Calculated properties

When Fe substituting for Ru in RuCuO4 [Pnc2] (1 in 4) is calculated with GGA-PBEsol, the electronic DOS in a window of about ±0.4 eV centered on the Fermi energy is 0.614 states/eV per atom, the spin polarisation of the electronic states near the Fermi level is 3.90 %, the total spin magnetic moment of the cell is 1.433 μ_B and the largest atomic spin magnetic moment is 1.627 μ_B.
We ran mBEEF on monoclinic Mg$_{7}$CuSi$_{4}$ [Cm, monoclinic] (middle pair) and found that its electronic DOS in a window of about ±0.4 eV centered on the Fermi energy is 0.260 states/eV per atom.